HSE06 run on orthorhombic MgSiN2 (space group Pna21), Si on N's site, site 4a at 0.11 0.16 0.42 (remark: further charges may be stable) finished: transition level ε(+2/+3) measured from the VBM = 0.75 eV, transition level ε(+2/+3) measured down from the CBM = 4.78 eV, transition level ε(+1/+2) measured from the VBM = 1.27 eV, transition level ε(+1/+2) measured down from the CBM = 4.26 eV, transition level ε(0/+1) measured from the VBM = 1.87 eV, transition level ε(0/+1) measured down from the CBM = 3.67 eV
HSE06 run on MgCaBaSbP (space group Cmc21), missing Ba atom (v_Ba) (remark: further charges may be stable) finished: transition level ε(0/+2) measured from the VBM = 0.11 eV, transition level ε(0/+2) measured down from the CBM = 1.18 eV, transition level ε(−2/0) measured from the VBM = 0.21 eV, transition level ε(−2/0) measured down from the CBM = 1.08 eV
r²SCAN with HSE06 band edges run on calcium aluminum nitride Ca3Al2N4 (space group C2/c), Mn incorporated on the Al sublattice (Mn_Al) finished: transition level ε(−1/0) measured from the VBM = 2.14 eV, transition level ε(−1/0) measured down from the CBM = 1.61 eV
DD-RSH-CAM run on YPSe3S (space group P-1), Mg incorporated on the Y sublattice (Mg_Y) finished: transition level ε(−1/0) measured from the VBM = 0.92 eV, transition level ε(−1/0) measured down from the CBM = 1.68 eV
r²SCAN with HSE06 band edges run on lanthanum yttrium oxide LaY3O6 (space group C2), interstitial La (La_i) finished: transition level ε(−1/0) measured from the VBM = 4.87 eV, transition level ε(−1/0) measured down from the CBM = 0.33 eV, transition level ε(−2/−1) measured from the VBM = 4.91 eV, transition level ε(−2/−1) measured down from the CBM = 0.28 eV
r²SCAN run on beta-Ga2O3 (space group C2/m), Si–O complex (Si_Ga–O_i) finished: transition level ε(−1/+1) measured from the VBM = 1.90 eV
HSE06 run on wurtzite AlN (space group P63mc), Be on Al's site next to Si on Al's site finished: transition level ε(0/+1) measured from the VBM = 0.46 eV, transition level ε(0/+1) measured down from the CBM = 5.13 eV
HSE06 run on yttrium indium sulfide YIn3S6 (space group P21/m), interstitial S (S_i) finished: transition level ε(0/+2) measured from the VBM = 0.84 eV, transition level ε(0/+2) measured down from the CBM = 1.14 eV
HSE06 run on magnesium mercury oxide Mg3HgO4 (space group Cmmm), interstitial O (O_i) (remark: further charges may be stable) finished: transition level ε(−2/0) measured from the VBM = 2.11 eV, transition level ε(−2/0) measured down from the CBM = 0.03 eV
HSE06 run on calcium scandium sulfide CaSc2S4 (space group Pnma), Mg incorporated on the Sc sublattice (Mg_Sc), 4c lattice site at (0.06, 0.25, 0.39) in reduced coordinates finished: transition level ε(−1/+1) measured from the VBM = 0.24 eV, transition level ε(−1/+1) measured down from the CBM = 2.03 eV
HSE06 run on cubic Y2O3, Mg incorporated on the Y sublattice (Mg_Y), Wyckoff position 24d at (0.28, 0, 0.25) (remark: further charges may be stable) finished: transition level ε(+1/+2) measured from the VBM = 0.65 eV, transition level ε(+1/+2) measured down from the CBM = 5.01 eV, transition level ε(−1/+1) measured from the VBM = 1.18 eV, transition level ε(−1/+1) measured down from the CBM = 4.47 eV
HSE06 run on BaGeTeO6 (space group P312), Ge on the Te site (Ge_Te) finished: transition level ε(−1/0) measured from the VBM = 1.75 eV, transition level ε(−1/0) measured down from the CBM = 3.28 eV, transition level ε(−2/−1) measured from the VBM = 2.37 eV, transition level ε(−2/−1) measured down from the CBM = 2.65 eV
PBE0 run on bromellite (BeO), F–H complex (F_O–H_i) (remark: some electrons of F_O–H_i(-4) may be the host's own; F_O–H_i(-4) may not be converged) finished: transition level ε(−4/−2) measured from the VBM = 9.45 eV
HSE06 run on Bi2TeS2 (space group R3m), F on Te's site finished: transition level ε(0/+1) measured from the VBM = 1.16 eV, transition level ε(0/+1) measured down from the CBM = 0.00 eV
HSE06 run on KNb3O8 (space group Cmcm), W on Nb's site, site 8f at 0 0.37 0.06 (remark: further charges may be stable) finished: transition level ε(0/+1) measured from the VBM = 3.59 eV, transition level ε(0/+1) measured down from the CBM = 0.53 eV
HSE06 run on bixbyite In2O3 (space group Ia-3), Mo on In's site next to Si on In's site finished: transition level ε(+3/+4) measured from the VBM = 1.37 eV, transition level ε(+3/+4) measured down from the CBM = 1.23 eV, transition level ε(+2/+3) measured from the VBM = 2.27 eV, transition level ε(+2/+3) measured down from the CBM = 0.33 eV